compound  case  theory  remark  harmonic frequency [1/cm]
4H-silicon carbide  Cᵢ–Ti_Si, 4H polytype, charge 0, Cs symmetry, local vibrational mode: the 2nd highest of 3, an asymmetric Si-C-Ti stretch  HSE06 at r2SCAN's lattice  may lie within the host's longitudinal optical band  998